Simulation summary

- MgVRh2 (#225): PET-OMat-S (machine-learned potential) bulk modulus K 175 GPa
- Cs4MgCdSn2 (#12): GGA-PBEsol bulk modulus K 12 GPa
- Pb3ZnSSe3 (#8): HSE06 bulk modulus K 25 GPa
- Nb2WMoCo8 (#156): r²SCAN (remark: doubtful: a missing or small moment may come from starting with too little spin, or none) bulk modulus K 275 GPa
- OsAl2B2 (#127): SevenNet-0 (machine-learned potential) bulk modulus K 248 GPa
- Ba2GeTe3 (#164): HSE06 bulk modulus K 36 GPa
- TaIr2Co (Ama2): GGA-PBEsol bulk modulus K 325 GPa
- C26H8I2F14N2O4 (#2): SevenNet-l3i5+D3(BJ) (machine-learned potential) bulk modulus K 11 GPa
- Co6NiPd (#6), Pm ordering, 67% unlike pairs: EAM (force field) bulk modulus K 180 GPa
- ordered Ir3Sn0.5Ge0.5 (#125): SevenNet-l3i5 (machine-learned potential) bulk modulus K 301 GPa
- TaRh3 (#139): MACE-MPA-0 (machine-learned potential) bulk modulus K 266 GPa
- Ti3Ni2Cu (#164): EAM (force field) bulk modulus K 125 GPa
- ScBi2Sb (Cmc21): HSE06 bulk modulus K 54 GPa
- IrIn4 (#229), lattice fixed to that of FeIn4: HSEsol bulk modulus K 137 GPa
- Sc2OsPd (#123), lattice fixed to that of Sc2OsNi: HSE06 bulk modulus K 183 GPa
- Sr2NiO3Br (#129), lattice fixed to that of Sr2NiO3Cl: r²SCAN bulk modulus K 90 GPa
- ScPtAg2 (#123): HSE06 bulk modulus K 115 GPa
- TaCo4Cu (F-43m): PET-OMat-S (machine-learned potential) bulk modulus K 191 GPa
- KNa2Au3AsP (#8), ordered Cm structure: PET-OMat-S (machine-learned potential) bulk modulus K 28 GPa
- RhPdIn2 (#123), initial symmetry P4/mmm, configuration 1: PET-OMat-S (machine-learned potential) bulk modulus K 125 GPa
- hexagonal palladium monotelluride: GGA-PBEsol bulk modulus K 117 GPa
- ZrNiAuSi2 (#119), lattice fixed to that of ZrNiCuSi2: r²SCAN bulk modulus K 256 GPa
- OsNiF6 (#148): MACE-MPA-0 (machine-learned potential) bulk modulus K 32 GPa
- Cs3CuGe4 (#59): MACE-MPA-0 (machine-learned potential) bulk modulus K 18 GPa